a 5-atom Fe cluster on bare ZrN(100), lowest flat-lying form | r²SCAN+rVV10 (remark: its magnetic state differs between methods; the flat form isn't level) | shortest Fe-Fe distance in the cluster: 2.28 Å | distance to the nearest surface N atom: 1.91 Å | sum of the Bader charges of the cluster atoms: -0.74 e | cluster net spin magnetic moment from Hirshfeld analysis: 15.8 Bohr magnetons | E_adh (vs. isolated cluster at its as-adsorbed geometry, positive if bound): 8.92 eV
Fe4 adsorbed on clean wurtzite ZnO(101̄0), lowest-energy non-flat-lying structure | r²SCAN+rVV10 | shortest Fe-Fe distance in the cluster: 2.33 Å | distance to the nearest surface O atom: 1.92 Å | sum of the Bader charges of the cluster atoms: 0.94 e | cluster net spin magnetic moment from Hirshfeld analysis: 13.6 Bohr magnetons | E_adh (vs. isolated cluster at its as-adsorbed geometry, positive if bound): 5.01 eV
Fe_2 on Mo(110)-(2×1)-O (0.5 ML, threefold hollow sites), lowest energy found, reactions with the surface allowed | r²SCAN+rVV10 (remark: it reacts with the surface, and a lower structure may well be missing) | shortest Fe-Fe distance in the cluster: 2.56 Å | distance to the nearest surface O atom: 1.73 Å | sum of the Bader charges of the cluster atoms: 1.58 e | cluster net spin magnetic moment from Hirshfeld analysis: 0.2 Bohr magnetons | E_adh (vs. isolated cluster at its as-adsorbed geometry, positive if bound): 5.73 eV
Fe_6 on clean NiAl(110), lowest-energy non-flat-lying structure | r²SCAN+rVV10 | shortest Fe-Fe distance in the cluster: 2.35 Å | distance to the nearest surface Ni atom: 2.37 Å | sum of the Bader charges of the cluster atoms: -0.24 e | cluster net spin magnetic moment from Hirshfeld analysis: 19.0 Bohr magnetons | E_adh (vs. isolated cluster at its as-adsorbed geometry, positive if bound): 11.40 eV
a 2-atom Fe cluster on a free monolayer of MoS2, with one top S in 16 missing, lowest flat-lying form | r²SCAN+rVV10 (remark: its magnetic state differs between methods) | shortest Fe-Fe distance in the cluster: 2.17 Å | distance to the nearest surface S atom: 2.32 Å | sum of the Bader charges of the cluster atoms: 0.73 e | cluster net spin magnetic moment from Hirshfeld analysis: 4.9 Bohr magnetons | E_adh (vs. isolated cluster at its as-adsorbed geometry, positive if bound): 4.67 eV